crystal, case, functional, d_min(Ga_ads-Cu_surf) [angstrom], d_min(Cl_ads-Cu_surf) [angstrom]
GaCl3 adsorbed on the clean Cu(111) surface, "coverage 1.14 per nm², reacted: split into GaCl (on Cu) and 2 × Cl (on Cu), 2 Ga-Cl bonds opened", r2SCAN+rVV10, 2.38, 2.34